| Formula | Space group | Theory | Shear modulus (Hill average) [GPa] | Young's modulus (Hill average) [GPa] | Poisson's ratio (Hill average) | Longitudinal speed of sound in a polycrystal [km/s] | Transverse speed of sound in a polycrystal [km/s] | Elastic Debye temperature [K] |
|---|---|---|---|---|---|---|---|---|
| HfTi3C4 | Cmmm | PET-OMat-S (machine-learned potential) | 156.1 | 385.6 | 0.235 | 7.973 | 4.692 | 699.6 |